Crystal; Case; Method; Density ρ [g cm⁻³]; Unique-axis length [Å]; Lowest zone-centre optical phonon wavenumber [cm⁻¹]
solid Fe(C8H7F3NOS)2 (C8H7F3NOS has SMILES Cc1nc(C=C([O-])C(F)(F)F)sc1C); crystal of discrete molecules packed in C2/c, 4 f.u. in the primitive cell; rev-vdW-DF2; 1.776; 17.338; 15